Calculated properties

Hg3Zn3SeS3Te2 [#8] by PBEsol => transverse speed of sound in a polycrystal 1.716 km/s, elastic Debye temperature 194.8 K
B2 NiAl by PBEsol+DMFT => largest lasting moment of a d shell in the paramagnet 0.037 μB, largest instantaneous moment of a d shell 0.929 μB, mass enhancement of the quasiparticles 1.153
ScNi2Al [#194] by r2SCAN => resistivity from phonons at 300 K (in the basal plane) 21.45 μΩ cm, resistivity from phonons at 300 K (along c) 34.60 μΩ cm, electron-phonon coupling constant λ 0.496, electrons' mean free path at 300 K 4.362 nm
rock-salt CsF [#225] by LDA => mean electron effective mass 0.40 electron masses
ZrAlB4 [#47], 1/1 SL by PET-MAD-S 1.6 (machine-learned potential) => volume 9.7 Å³ per atom
TiNbMoZn [#99] by r2SCAN+rVV10 => volume 16.0 Å³ per atom
Zr2CN [#51] by PBEsol => electron-phonon coupling constant λ 0.715, electrons' mean free path at 300 K 4.521 nm
ordered Zr0.5Ti0.5SeTe [#156] by rVV10 => volume 27.0 Å³ per atom